V4Se7S [P3m1], spins ferromagnetic by rVV10 -> magnetization M 0.32 μB/atom
trigonal FeSb2O6 [P-31c, no. 163] by DFT-LDA (remark: doubtful: it includes the strain energy of another functional's geometry) -> energy per atom referenced to the P-31m-ordered phase with 67% unlike pairs -56.42 meV atom⁻¹
tetragonal K2CuAuI6 [I4/mmm, no. 139] by EV93 -> effective mass of electrons 0.32 m₀
monoclinic InSbF6 [C2/m, no. 12] by DFT-LDA (remark: doubtful: the cell may not be fully relaxed) -> directionally averaged hole effective mass (harmonic mean) 1.076 m₀
MoCoPt2 [P4/mmm] by WC (remark: doubtful: it includes the strain energy of another functional's geometry) -> ΔHf -0.09 eV per atom
tetragonal CoPt6Sn [P4/mmm, no. 123] by N12 -> near-Fermi-level density of states (DOS, window half-width ≈ 0.2 eV) 1.130 states/eV per atom, spin polarization ratio near the Fermi energy -31.30 %, maximum local spin moment 1.996 Bohr magnetons
tetragonal LaNiGa5 [P4/mmm, no. 123] by SevenNet-0 (machine-learned potential) -> elastic tensor component C44 20.88 GPa, polycrystalline Poisson's ratio ν (Hill average) 0.348, longitudinal sound velocity vl (polycrystalline) 4.024 km s⁻¹, polycrystalline transverse sound velocity 1.941 km s⁻¹, Debye temperature ΘD from the average sound velocity 243.4 K
Hf2VSe6 [C2/m] by rev-vdW-DF2 -> near-Fermi-level density of states (DOS, window half-width ≈ 0.2 eV) 0.524 states/eV per atom, spin polarization ratio near the Fermi energy 78.77 %, maximum local spin moment 1.178 Bohr magnetons